With MS-PBEl, we obtain for AmCl3 (P63/m) (remark: doubtful) an average DOS within approximately ±0.2 eV of the Fermi level of 1.824 states/eV per atom and a degree of spin polarisation around E$_{F}$ of 100 %. With HSEsol+SOC, we obtain for rhombohedral PbMo$_{3}$Nb$_{3}$Ge (R3, rhombohedral) (+1% [0001] uniaxial strain) an average DOS within approximately ±0.2 eV of the Fermi level of 0.337 states/eV per atom. Calculations on tetragonal FeNb$_{8}$ (I4/mmm, tetragonal) with r2SCAN yield an average DOS within approximately ±0.2 eV of the Fermi level of 0.945 states/eV per atom, a modulus of rigidity (Hill average) of 47.62 GPa, a Young's modulus (Voigt–Reuss–Hill average) of 131.6 GPa, an elastic tensor component C$_{11}$ of 283.1 GPa, an elastic tensor component C$_{12}$ of 133.4 GPa and an elastic tensor component C$_{13}$ of 137.3 GPa. Calculations on rhombohedral AlAg$_{2}$AuSc$_{4}$ (R-3m, rhombohedral) with LDA yield an average DOS within approximately ±0.2 eV of the Fermi level of 0.901 states/eV per atom. With SCAN, we obtain for BaSrMg2Si2 (P4mm) (-3.6% uniaxial strain along [100]) an average DOS within approximately ±0.2 eV of the Fermi level of 0.068 states/eV per atom. Calculations on cubic Pb$_{2}$FeTiO$_{6}$ (Fm-3m, cubic) with LDA yield an average DOS within approximately ±0.2 eV of the Fermi level of 0.413 states/eV per atom, a degree of spin polarisation around E$_{F}$ of -68.25 % and a max. atomic spin moment m$_{s}$ of 1.680 μB. Calculations on tetragonal SnPt$_{6}$Ta (P4/mmm, tetragonal) (biaxially strained by -4.5% in the (001) plane) with LAK yield an average DOS within approximately ±0.2 eV of the Fermi level of 0.574 states/eV per atom. With MS-PBEl, we obtain for orthorhombic CoRh$_{4}$Ru$_{3}$ (Amm2, orthorhombic) an average DOS within approximately ±0.2 eV of the Fermi level of 1.203 states/eV per atom, a degree of spin polarisation around E$_{F}$ of 7.75 % and a max. atomic spin moment m$_{s}$ of 1.750 μB.